gas-phase reaction Hf(OH) → Hf + OH by r²SCAN-D4//PBE0-D3(BJ) (remark: not checked against measurements; spin-orbit coupling is treated only roughly) → bond dissociation enthalpy at 298 K 526.7 kJ/mol
polar orthorhombic (Pca21) ZrO<sub>2</sub> with Ge on 6.25% of the cation sites, (111)-oriented film at -1% epitaxial strain, biaxial, one Zr<sub>30</sub>Ge<sub>2</sub>O<sub>64</sub> special quasirandom structure, uniform switching through the t-phase by r²SCAN+rVV10 → volume per cation site (at the transition state) 33.78 Å³, calculated band gap (at the transition state) 4.48 eV
NiSi in Pnma, Ag migration by the vacancy mechanism, on Si's site, paired with a vacancy of Si, axes b < a < c, rich limits set by the pure elements or spontaneous vacancies, ignoring other compounds by optB86b-vdW on r²SCAN geometries (remark: the same calculation in r2SCAN missed its lab check; an upper bound; diffusion in real samples may be far faster) → activation energy of diffusion with equilibrium vacancies (Ni-rich) 2.17 eV, activation energy of diffusion with equilibrium vacancies (Si-rich) 3.15 eV
reaction Mo(acac)* + O* → Mo(CH3C(O)CHC(CH2)O)* + OH* on Mo(321), acac: acetylacetonate by harmonic transition-state theory on optB88-vdW//rev-vdW-DF2 (remark: the same calculation in rev-vdW-DF2 missed its lab check on barriers; the barrier may be too low, as DFT didn't follow the whole path) → log10 of the forward rate constant in s⁻¹ (200 °C, per site at unit coverages) 0.9, log10 of the forward rate constant in s⁻¹ (300 °C, per site at unit coverages) 2.9, log10 of the forward rate constant in s⁻¹ (400 °C, per site at unit coverages) 4.3, log10 of the backward rate constant in s⁻¹ (300 °C, per site at unit coverages) 4.8
amorphous Si<sub>3</sub>N<sub>4</sub> functionalized with NH<sub>2</sub> (4.3/nm²) and NH (4.3/nm²), etch step (*N)2(*NH)Si(NH2) + H2O(g) → (*N)(*NH)Si(NH2)(OH) + *NH (H2O breaking the Si-N back bond (to *N)), initial d(Si-N) = 1.71, 1.71, 1.81, 1.85 Å at the reacting Si, 1.85 Å bond broken, cell area 1.16 nm² by r²SCAN+rVV10 (remark: one patch of a glass that a learned potential made; one site of one small amorphous model; the surface is metastable, as it has a lower form) → Si-O distance at the transition state (a bond that the reaction forms) 2.10 Å, N-H distance at the transition state (a bond that the reaction forms) 2.39 Å, O-H distance at the transition state (a bond that the reaction breaks) 0.97 Å, Si-N distance at the transition state (a bond that the reaction breaks) 2.08 Å
electron-induced dipolar dissociation of gaseous AlF<sub>2</sub>Cl into Cl⁻ and AlF<sub>2</sub>⁺ by B2GP-PLYP-D3(BJ)//ωB97X-D3(BJ) (remark: not checked against measurements) → thermochemical threshold energy at 0 K 10.07 eV
Y-Au compound YAu<sub>2</sub> in I4/mmm, #139 by r²SCAN with spin–orbit coupling + Boltzmann transport (remark: the same calculation in r2SCAN missed its lab check) → phonon-limited resistivity at 295 K (along a) 13.6 μΩ cm, phonon-limited resistivity at 295 K (along c) 10.5 μΩ cm, phonon-limited resistivity at 295 K (averaged over directions) 12.4 μΩ cm
cyclo[CH2CH2CH2CHCH] adsorbed on Al/Ir-terminated IrAl(110) by rev-vdW-DF2 (remark: this method missed its lab check on binding energies) → harmonic free energy of adsorption at 10 Pa (200 °C) -0.04 eV, harmonic free energy of adsorption at 10 Pa (300 °C) 0.24 eV, harmonic free energy of adsorption at 10 Pa (400 °C) 0.51 eV
Si + S system (two neutral atoms in free space), unrestricted formalism, lowest electronic state obtained by scalar-relativistic r²SCAN → net number of unpaired spins (0.9 Å apart) 0.00, net number of unpaired spins (1 Å apart) 0.00, net number of unpaired spins (1.1 Å apart) 0.00, net number of unpaired spins (1.2 Å apart) 0.00, net number of unpaired spins (1.3 Å apart) 0.00, net number of unpaired spins (1.4 Å apart) 0.00
F-terminated m-HfO<sub>2</sub>(-111) (18.3 F nm⁻²), S atom (bonded to H and C, and to Hf of the surface) of intact adsorbed EtSH, at a coverage of 0.76/nm² by HSE06 ΔSCF on r²SCAN+rVV10 geometries (remark: not checked against measurements; the surface is metastable, as it has a lower form; a bond of the surface opens) → core-level S 2p3/2 binding-energy shift (relative to S bonded to H and C in gaseous EtSH) 0.69 eV
ZnO (wurtzite), +3% biaxial strain in the (0001) plane of the film by r²SCAN+rVV10 (remark: this method missed its lab check) → optical permittivity perpendicular to c 4.46, optical permittivity along c 4.41
reaction HF + Zr(OH)<sub>3</sub>(OSi(OH)<sub>3</sub>) → SiF(OH)<sub>3</sub> + Zr(OH)<sub>4</sub> in aqueous solution, purely implicit solvation in pure water, undissociated molecules at 1 M by ωB97M-V/C-PCM//B3LYP-D4 (remark: checked against only a few measurements) → Gibbs energy of reaction at 25 °C -19.4 kJ/mol
a 3-atom Ir cluster on Cu(111), lowest form found, unreacted with the surface by r²SCAN+rVV10 (remark: this method missed its lab check) → binding energy per atom against isolated adatoms (positive if bound) 1.16 eV, energy to detach one atom as an isolated adatom 1.76 eV, energy per atom relative to the bulk metal 2.23 eV, binding energy per atom against free atoms (positive if bound) 5.35 eV
dissociation of adsorbed NH<sub>2</sub>N into adsorbed NH<sub>2</sub> and N on Hf/N-terminated HfN(100) by RPBE//rev-vdW-DF2 (remark: the program warned about an electronic state) → activation barrier from the adsorbed reactant 0.79 eV
gaseous RuOCl2, name: dichlorooxoruthenium by ωB97X-D3(BJ) (remark: a ground state's spin is unsure) → Hirshfeld charge on the Ru atom 0.56 e, Hirshfeld charge on the O atom -0.18 e, Hirshfeld charge on each Cl atom -0.19 e
LaF<sub>3</sub> (0001) surface, reaction La(C2H5)3* → La vacancy + La(C2H5)3(g) at a top La atom (originally bonded to 9 F), 1.33 nm² slab cell by r²SCAN+rVV10 (remark: not checked against measurements) → desorption energy of the etch product 4.06 eV